[DFT (r2SCAN)] alpha-Cd3P2 (P42/nmc): c-axis length = 12.315 Å; vs experiment: a = 8.74, c = 12.28 Å (D5_9)
[r2SCAN+U] FeCr2O4 (Fd-3m): formation enthalpy = -2.17 eV/atom; vs experiment: formation enthalpy -1459 kJ/mol (298 K)